DFT results

r²SCAN+rVV10 predicts that P63mc Ru7B3(0001) on P63/mmc BN(0001) (remark: this method failed a lab check: work of separation) has a work per unit area to separate the interface into two free surfaces of 1.02 J/m^2.
r²SCAN+rVV10 predicts that a film of ruthenium monosilicide (100) on SrMg2Bi2 (10-11) has a work per unit area to separate the interface into two free surfaces of 1.72 J/m^2, a minimum distance across the interface d_min of 2.68 Å and a dipole-induced potential shift at the interface of 0.91 eV.
r²SCAN+rVV10 predicts that a film of scandium monogermanide (111) on Ta4N5 (100) has a work per unit area to separate the interface into two free surfaces of 2.25 J/m^2, a minimum distance across the interface d_min of 2.12 Å and a CPD of 0.65 eV.
r²SCAN+rVV10 predicts that a film of cubic hafnium oxide (111) on germanium monosulfide (100) has a work per unit area to separate the interface into two free surfaces of 0.37 J/m^2, a minimum distance across the interface d_min of 2.95 Å and a dipole-induced potential shift at the interface of 0.05 eV.
r²SCAN+rVV10 gives a film of PtAl (110) on hexagonal cadmium selenide (11-20) (remark: this method failed a lab check: work of separation) a work per unit area to separate the interface into two free surfaces of 1.18 J/m^2.
r²SCAN+rVV10 gives Sn(100) on Ti5Si3(10−10) (Mn5Si3 structure) a reversible work per unit area to separate the interface into two free surfaces of 1.93 J/m^2, a Wad (capped at 2γ_metal) of 1.19 J/m^2, a Young–Dupré contact angle of 0 ° and an interfacial distance of 2.09 Å.
r²SCAN+rVV10 gives a film of AuZn (110) on aluminum phosphide (110) (remark: this method failed a lab check: work of separation) a work per unit area to separate the interface into two free surfaces of 1.52 J/m^2.
r²SCAN+rVV10 predicts that a film of chromium monoboride (021) on tungsten disulfide (0001) (remark: this method failed a lab check: work of separation) has a work per unit area to separate the interface into two free surfaces of 1.94 J/m^2.
r²SCAN+rVV10 predicts that Pm-3m YB6(111) on Pnma SrZnO2(001) (remark: this method failed a lab check: work of separation) has a work per unit area to separate the interface into two free surfaces of 1.43 J/m^2.
r²SCAN+rVV10 predicts that strontium oxide (001) (rock salt structure) with a titanium (0001) overlayer (remark: this method failed a lab check: a work of adhesion's change between two substrates) has a reversible work per unit area to separate the interface into two free surfaces of 1.63 J/m^2, a Wad (capped at 2γ_metal) of 1.63 J/m^2 and a Young–Dupré contact angle of 109 °.
r²SCAN+rVV10 predicts that a film of titanium disilicide (010) (Fddd) on zinc metagermanate (0001) (remark: this method failed a lab check: work of separation) has a work per unit area to separate the interface into two free surfaces of 1.19 J/m^2.
r²SCAN+rVV10 gives a film of Sr3As4 (110) on chromium nitride (100) a work per unit area to separate the interface into two free surfaces of 0.89 J/m^2, a minimum distance across the interface d_min of 2.47 Å and a dipole-induced potential shift at the interface of -0.48 eV.
r²SCAN+rVV10 gives a film of barium magnesium niobate (0001) on molybdenum diselenide (0001) a work per unit area to separate the interface into two free surfaces of 0.47 J/m^2, a minimum distance across the interface d_min of 3.01 Å and a dipole-induced potential shift at the interface of -0.38 eV.
r²SCAN+rVV10 predicts that a film of lead zirconate (100) on ruthenium monosilicide (110) has a work per unit area to separate the interface into two free surfaces of 1.03 J/m^2, a minimum distance across the interface d_min of 1.73 Å and a dipole-induced potential shift at the interface of -1.11 eV.
r²SCAN+rVV10 predicts that a film of zinc chloride (110) on MgAl2C2 (0001) has a work per unit area to separate the interface into two free surfaces of 0.80 J/m^2, a minimum distance across the interface d_min of 1.99 Å and a dipole-induced potential shift at the interface of 1.69 eV.
r²SCAN+rVV10 gives a film of scandium nitride (100) on hexagonal gallium nitride (10-10) a reversible work per unit area to separate the interface into two free surfaces of 1.23 J/m^2, a closest atomic contact across the interface of 2.11 Å and a dipole-induced energy shift at the interface of -1.18 eV.